DFT results

compound; system; method; remark; ΔV_vac relative to the unmodified surface, referenced to the bulk-like potential in the slab interior [eV]
initially bare Si0.5Ge0.5(100), with buckled dimers (p(2×2)), after adsorbing 1.6 F per nm²; 1.23 nm² cell; r2SCAN+rVV10; "one random arrangement of the alloy; this method missed its lab check on level shifts"; 0.35